1. Cm6HfO12 [R-3]: r2SCAN meta-GGA SOC-corrected formation energy -3.459 eV per atom, DOS at the Fermi level (SOC included) 0.47 per eV per atom
2. Ba2CmTiO6 [Fm-3m]: r2SCAN meta-GGA SOC-corrected formation energy -3.211 eV per atom, DOS at the Fermi level (SOC included) 0.39 per eV per atom
3. CmPtP [P-6m2]: r2SCAN meta-GGA SOC-corrected formation energy -1.368 eV per atom, DOS at the Fermi level (SOC included) 0.29 per eV per atom
4. Ba2ScCmO6 [Fm-3m]: r2SCAN meta-GGA SOC-corrected formation energy -3.137 eV per atom, DOS at the Fermi level (SOC included) 0.27 per eV per atom